With HSE06 hybrid DFT, we obtain for Fe3Co4Ge (P4/mmm) a B0 of 186 GPa.
Calculations on VCu3S3Se (R3m, #160) ([11-20] axis strained uniaxially by -0.75%) with r2SCAN meta-GGA yield a theoretical smallest valence-to-conduction band gap at the same k-point of 1.468 eV.
With GGA-PBEsol, we obtain for ScAsSSe3 (P1, #1) (remark: without LO-TO splitting) a highest phonon wavenumber at q = 0 (without LO–TO splitting) of 405 cm-1.
With HSE06 hybrid DFT, we obtain for CuLaBaS4 (I4mm, #107) a formation energy from the elements of -1.49 eV/atom.